Calculated properties

silicon, S–Ni defect pair (S(Si)–Niᵢ), charge +1, spin 1/2, about C1 symmetry, nucleus: Ni with 1 S at 2.22 Å and 5 Si at 2.28 to 2.57 Å, part of the defect and with the most spin / r²SCAN on HSE06 geometries (remark: transition-metal guests' couplings missed their lab check; much of the isotropic part may be the PAW potential's error; the orbital term is left out, and may be large) / isotropic ⁶¹Ni hyperfine coupling a: -135 MHz